{"formula": "amorphous SiO2 slab bearing 4.1 OH per square nanometer of surface", "case": "band of the symmetric C-H stretch of CH3 bonded to N (3 modes per cell) at the reacting site after the step O-H* + Hf(NEtMe)4 → O-Hf(NEtMe)3* + HNEtMe, 1.5 nm² cell", "xc": "rev-vdW-DF2", "remark": "one small patch, and a learned potential made the glass; the product may have lower forms", "mean internuclear distance r of the bonds taking part in the stretch [Å]": 1.108}
{"formula": "clean 2×1-reconstructed Si(001) surface", "case": "band of the antisymmetric Si-Cl stretch of Cl bonded to Si (one mode per cell) at the reacting site after the step SiH2Cl2(g) → SiHCl2* + H* (at the two atoms of one dimer (bare Si and bare Ge)), 2.4 nm² cell", "xc": "GGA-PBEsol", "remark": "the product may have lower forms", "mean internuclear distance r of the bonds taking part in the stretch [Å]": 2.055}
{"formula": "β-Si3N4(0001) with 6.0 NH2 and 6.0 NH per nm²", "case": "band of the symmetric N-H stretch of weakly hydrogen-bonded NH2 bonded to Si (4 modes per cell) at the reacting site before the step N-MoF5* + NH3 → N-MoF4(NH2)* + HF (earlier: MoF6 binds at N-H and loses F as HF; one surface proton had also moved), 1.5 nm² cell", "xc": "GGA-PBEsol", "mean internuclear distance r of the bonds taking part in the stretch [Å]": 1.023}
{"formula": "α-Al2O3(0001) (hydroxylated, bridging OH: 15.3 nm⁻²)", "case": "band of the O-H stretch of OH bonded to two Al (the higher in wavenumber of 2 such; 3 modes per cell) at the reacting site before the step O-H* + SiMe3(NMe2) → O-SiMe3* + HNMe2, 1.4 nm² cell", "xc": "rev-vdW-DF2", "mean internuclear distance r of the bonds taking part in the stretch [Å]": 0.968}
{"formula": "H-terminated Ge(110) (apart from the reaction site)", "case": "band of the Ge-H stretch of GeH bonded to three Ge (one mode per cell) at the reacting site before the step SiH4(g) → SiH3* + H* (at two bonded surface atoms (bare Ge and bare Ge)), 1.4 nm² cell", "xc": "rev-vdW-DF2", "mean internuclear distance r of the bonds taking part in the stretch [Å]": 1.566}
{"formula": "adsorbate-free Ru(0001)", "case": "band of the Mo-Cl stretch of Cl bonded to Mo (one mode per cell) at the reacting site after the step MoO2Cl2 → MoOCl2* + O*, 1.0 nm² cell", "xc": "rev-vdW-DF2", "remark": "the product may have lower forms", "mean internuclear distance r of the bonds taking part in the stretch [Å]": 2.280}
{"formula": "hydroxylated MgO(111), with 13.1 bridging OH per nm²", "case": "band of the Mo-O stretch of O bonded to three Mg and Mo (mixed with the skeletal bend at Mg bonded to six O; one mode per cell) at the reacting site after the step O-H* + MoO2Cl2 → O-MoO2Cl* + HCl, 0.9 nm² cell", "xc": "r²SCAN+rVV10", "remark": "the product may have lower forms", "mean internuclear distance r of the bonds taking part in the stretch [Å]": 1.851, "bond-parallel Cartesian force constant k_∥ between the two bonded atoms [eV/Å²]": 22.1, "contribution of the assigned motion to the band [%]": 58}